[r2SCAN+U] Re2Fe2Ca3O12 (space group P1): volume = 11.9 Å³ per atom
[r2SCAN] hexagonal trinickel nitride(11-22) slab, NM calculation: surface energy = 1.84 J/m²
[r2SCAN] YSb3Te6 (space group R3m): magnetic moment = 0.00 μB per atom
[r2SCAN+rVV10] boron subarsenide (space group R-3m): density = 3.61 g/cm³, energy above competing phases = -178 meV/atom, cohesive energy = 6.05 eV/atom; vs lab value: density = 3.58 g/cm³ (rhombohedral)